Simulation summary

With r2SCAN meta-GGA, we obtain for the (101) SrCaMo₂O₈ surface (I-4m2, no. 119) (terminated by Ca over 2 O, from the bulk band edges) an ionization energy of 6.75 eV.
With HSE06 hybrid DFT, we obtain for the (11-20) surface of HgCdSeS (R3m) (ending in HgCdSeS over HgCdSeS, from the bulk band edges) an ionization energy of 5.84 eV.
Calculations on the (100) face of Ag₃(NO₃)₂(N₃) (Cmc2₁, no. 36) (terminated by AgN₃ over O, from the bulk band edges) with r2SCAN meta-GGA yield an ionization energy of 5.83 eV.
With HSE06 hybrid DFT, we obtain for the (001) Ba₂CaMgAl₂F₁₄ surface (C2/c, no. 15) (terminated by a half layer of Ca over F, from the bulk band edges) an ionization energy of 9.20 eV.
Calculations on the (101) Cu₃Sn(PO₄)₄ surface (Pm, no. 6) (terminated by 2 O over O, from the bulk band edges) with HSE06 hybrid DFT yield an ionization energy of 8.46 eV.
With HSE06 hybrid DFT, we obtain for the (100) surface of Mg3CdTe4 (P-4m2) (ending in MgCdTe2 over Mg2Te2, from the bulk band edges) an ionization energy of 6.23 eV.
Calculations on the (110) Ca₅TeSe₄ surface (I4/m, no. 87) (terminated by a half layer of CaTe over CaSe, from the bulk band edges) with r2SCAN+rVV10 yield an ionization energy of 5.19 eV.
Calculations on the (0001) BaZn₃(BO₃)₂F₂ surface (P-3, no. 147) (terminated by F over Ba, from the bulk band edges) with HSE06 hybrid DFT yield an ionization energy of 6.57 eV.
Calculations on the (001) calcium wolframate surface (P2/c, no. 13) (terminated by O over O, from the bulk band edges) with r2SCAN meta-GGA yield an ionization energy of 7.75 eV.
Calculations on the (100) Ba₃MoO₆ surface (C2/m, no. 12) (terminated by 2 O over BaMo, from the bulk band edges) with HSE06 hybrid DFT yield an ionization energy of 5.90 eV.
With HSE06 hybrid DFT, we obtain for the (001) Rb₇Au₅O₂ surface (Immm, no. 71) (terminated by Au over 2 Rb, from the bulk band edges) an ionization energy of 3.93 eV.
With HSE06 hybrid DFT, we obtain for the (110) zinc tantalate surface (Imm2, no. 44) (terminated by a half layer of O over O and Ta, from the bulk band edges) an ionization energy of 8.35 eV.